Computed values

Within PBEsol+D3(BJ), ZnHgGe2P3As (space group P1) (remark: doubtful: it includes the strain energy of another functional's geometry) is found to have an enthalpy of mixing ΔH_mix from the C2 end members Hg2Ge2P3As and Zn2Ge2P3As of 6.562 meV/atom.